DFT results

| Compound | Space group | Method | Volume [Å³ per atom] |
|---|---|---|---|
| HfTaCoNi | Amm2, No. 38 | r2SCAN+rVV10 | 14.8 |